1. orthorhombic TiCoSi (#62), under +2.4% shear between [100] and [010]: PBEsol density of electronic states g(E) within roughly 0.4 eV on either side of the Fermi level 0.766 states/eV per atom, strain energy per atom 3.076 meV atom⁻¹, shear stress σ_s 3.230 GPa
2. WTiNb2O8 (Pm), -0.5% uniaxial strain along [001]: PBEsol density of electronic states g(E) within roughly 0.4 eV on either side of the Fermi level 0.474 states/eV per atom, strain energy per atom 0.149 meV atom⁻¹, uniaxial stress (+ tensile, − compressive) -0.724 GPa
3. MoV3O8 (C2/m): BLYP density of electronic states g(E) within roughly 0.4 eV on either side of the Fermi level 0.591 states/eV per atom, spin polarization near E_F 59.48 %, largest single-site spin moment (m_max) 1.344 μ_B
4. hexagonal LiNi6In3Sb3 (#187): PBEsol density of electronic states g(E) within roughly 0.4 eV on either side of the Fermi level 0.498 states/eV per atom
5. tetragonal Hf3WO8 (#115): PBEsol density of electronic states g(E) within roughly 0.4 eV on either side of the Fermi level 0.319 states/eV per atom
6. trigonal WSn2ReS8 (#156): LDA density of electronic states g(E) within roughly 0.4 eV on either side of the Fermi level 0.232 states/eV per atom
7. monoclinic Nb2TiVO8 (#8), +0.75% uniaxial deformation along [010]: PBEsol (remark: doubtful: the average over energy may be far from the value at the Fermi level itself, and can even change the other way) density of electronic states g(E) within roughly 0.4 eV on either side of the Fermi level 0.403 states/eV per atom, spin polarization near E_F 62.71 %
8. orthorhombic InB7P8 (#25), at 3 gigapascals: LDA density of electronic states g(E) within roughly 0.4 eV on either side of the Fermi level 0.086 states/eV per atom
9. hexagonal W3ReSe8 (#187): r2SCAN density of electronic states g(E) within roughly 0.4 eV on either side of the Fermi level 0.177 states/eV per atom, spin polarization near E_F 57.81 %, largest single-site spin moment (m_max) 0.691 μ_B
10. fcc Ru: PBE density of electronic states g(E) within roughly 0.4 eV on either side of the Fermi level 1.121 states/eV per atom
11. monoclinic HfNb2TiO8 (#6), +2.4% uniaxial deformation along [100]: PBEsol density of electronic states g(E) within roughly 0.4 eV on either side of the Fermi level 0.449 states/eV per atom, strain energy per atom 2.634 meV atom⁻¹, uniaxial stress (+ tensile, − compressive) 3.308 GPa
12. Au10CdSn (C2), +1.5% biaxial strain in the (001) plane: rev-vdW-DF2 density of electronic states g(E) within roughly 0.4 eV on either side of the Fermi level 0.284 states/eV per atom
13. orthorhombic NbO2 (#74): PBEsol density of electronic states g(E) within roughly 0.4 eV on either side of the Fermi level 0.234 states/eV per atom
14. hexagonal Rh6B2Sn5 (#189): rSCAN density of electronic states g(E) within roughly 0.4 eV on either side of the Fermi level 0.283 states/eV per atom
15. tetragonal LiLaVO4 (#129), treated as non-magnetic: r2SCAN+rVV10 (remark: doubtful) density of electronic states g(E) within roughly 0.4 eV on either side of the Fermi level 0.414 states/eV per atom
16. monoclinic HfTaN (#6), Pm configuration, 50% heteroatomic pairs: LAK density of electronic states g(E) within roughly 0.4 eV on either side of the Fermi level 0.284 states/eV per atom
17. hexagonal NbReMo2S8 (#187): rVV10 density of electronic states g(E) within roughly 0.4 eV on either side of the Fermi level 0.416 states/eV per atom, modulus of rigidity (Hill average) 26.20 GPa, aggregate Young's modulus Y (VRH) 67.55 GPa, second-order elastic constant C11 150.8 GPa, second-order elastic constant C12 67.87 GPa, second-order elastic constant C13 12.33 GPa
18. tetragonal Tl5InBi6 (#139): PBEsol (remark: doubtful) density of electronic states g(E) within roughly 0.4 eV on either side of the Fermi level 0.533 states/eV per atom
19. hexagonal ordered Ba0.5Sr0.5Au5 (#191), +1.6% uniaxial deformation along [0001]: LDA density of electronic states g(E) within roughly 0.4 eV on either side of the Fermi level 0.348 states/eV per atom
20. tetragonal Ag2CuAl9 (#123): r2SCAN density of electronic states g(E) within roughly 0.4 eV on either side of the Fermi level 0.346 states/eV per atom
21. tetragonal CrWVO6 (#113), (001) plane strained biaxially by +1.2%: PBEsol density of electronic states g(E) within roughly 0.4 eV on either side of the Fermi level 0.367 states/eV per atom, spin polarization near E_F 38.85 %, largest single-site spin moment (m_max) 2.709 μ_B, strain energy per atom 3.365 meV atom⁻¹, mean in-plane stress (negative in compression) 4.714 GPa
22. orthorhombic Ti3Co2Ni2Si5 (#25): r2SCAN density of electronic states g(E) within roughly 0.4 eV on either side of the Fermi level 0.372 states/eV per atom
23. monoclinic RuCoNi2Si8 (#10), (001) plane strained biaxially by -4.5%: r2SCAN+rVV10 density of electronic states g(E) within roughly 0.4 eV on either side of the Fermi level 0.263 states/eV per atom
24. CoPtPdMn (Pmmm), -2.4% uniaxial strain along [010]: r2SCAN density of electronic states g(E) within roughly 0.4 eV on either side of the Fermi level 0.619 states/eV per atom, largest single-site spin moment (m_max) 3.945 μ_B